## zinc-blende GaP (space group F-43m), H on P's site, neutral, H relaxed off the site, like an interstitial beside a vacancy
DFT-r2SCAN results
distance of the hydrogen atom from its nominal lattice position: 1.23 Å